DFT results

HSE06 predicts that a neutral oxygen vacancy defect (site 1 of 3) in Cl$_2$Ni$_3$O$_{10}$Se$_4$ in C2/m (38-atom cell) (remark: not the ground state) has a theoretical widest gap near the Fermi level of 2.879 eV, a theoretical gap between filled and empty levels of 2.879 eV, a net spin moment of the cell of 12 μB and a largest spin moment on one atom of 1.747 μB. HSE06 gives a (11$\bar{2}$0) slab of AsC$_2$SbTa$_4$ in P$\bar{6}$m2 (8.3 Å film) a density of states within about 0.2 eV of the Fermi level of 0.405 states/eV per atom. SevenNet-0 (machine-learned potential) predicts that Al$_2$Ca$_3$Ga$_4$ in C2/m has a shear modulus (Hill average) of 14.74 GPa, a Young's modulus (Hill average) of 39.96 GPa, a Poisson's ratio (Hill average) of 0.356, a longitudinal speed of sound in a polycrystal of 4.201 km/s, a transverse speed of sound in a polycrystal of 1.987 km/s and an elastic Debye temperature of 236.2 K. In experiments on Mo6Se8Sr (R-3), a = 9.51, c = 12.07 Å (rhombohedral, hexagonal axes). r2SCAN gives Chevrel-phase Mo$_6$Se$_8$Sr a lattice constant a of 9.654 Å and a lattice constant c of 12.14 Å. HSE06 gives AgPdTi$_8$Zn$_2$ in I4/mmm a volume of 16.3 Å³ per atom. PET-OMat-S (machine-learned potential) gives AuPd$_8$Sn$_2$ in Immm a volume of 17.0 Å³ per atom. SevenNet-0 (machine-learned potential) predicts that GaNiV$_4$ in Cmmm (remark: without LO-TO splitting) has a highest zone-center phonon frequency of 236 cm⁻¹. TASK gives rhombohedral ordered In0.75Ga0.125Al0.125P in R3m, no. 160 a theoretical widest gap near the Fermi level of 1.568 eV and a theoretical gap between filled and empty levels of 1.568 eV.